DFT results

| compound | symmetry | functional | remark | ΔHf [eV/atom] |
|---|---|---|---|---|
| Sb2Se5 | Fdd2, No. 43 | BLYP | doubtful: it relaxed to a cell whose proportions differ from the given one's by over 8% | -0.12 |
| Cu6AgPt | P4/mmm, No. 123 | r²SCAN+rVV10 | - | -0.04 |
| ordered Sr0.5Ca1.5Pt2Ga | C2, No. 5 | MACE-MPA-0 (machine-learned potential) | - | -0.93 |
| CdIr2Ba | R-3m, No. 166 | DFT (PBEsol) | - | 0.01 |
| ordered In0.25Al0.75As0.5Sb0.5 | Cm, No. 8 | hybrid DFT (HSE06) | - | -0.36 |
| NbHf3C2N2 | Pmm2, No. 25 | DFT (PBEsol) | - | -1.38 |
| Ta2BaO6 | P4/mmm, No. 123 | LAK | doubtful: it includes the strain energy of another functional's geometry | -3.32 |
| Al8Si | I4/mmm, No. 139 | PBEsol+D3(BJ) | doubtful: it includes the strain energy of another functional's geometry | 0.02 |
| Al2Ga2BAs5 | R3m, No. 160 | r²SCAN+rVV10 | - | -0.31 |
| InRbBr3 | Imm2, No. 44 | PET-OMat-S+D3(BJ) (machine-learned potential) | - | -1.43 |
| AgLiAsCl6 | C2, No. 5 | SevenNet-l3i5 (machine-learned potential) | - | -0.86 |
| HfW2NbSi4 | Pmm2 | vdW-DF | doubtful: it includes the strain energy of another functional's geometry | -0.02 |
| SnSb4Se7 | P-3m1, No. 164 | r²SCAN+rVV10 | - | -0.30 |
| CoNiSe2 | R-3m, No. 166 | MS-PBEl | - | -0.02 |
| Pb7Ge4Si | P3m1, No. 156 | OFR2 | doubtful: it includes the strain energy of another functional's geometry | 0.32 |
| AuNiMg2 | Fm-3m, No. 225 | hybrid DFT (HSE06) | - | -0.36 |